Computed values

Crystal	Space group	Method	Calculated least direct gap [eV]	Calculated band gap with spin-orbit coupling [eV]	Calculated least direct gap with spin-orbit coupling [eV]
Na4Br3Cl	Pm-3m	hybrid DFT (HSE06)	5.73	5.56	5.56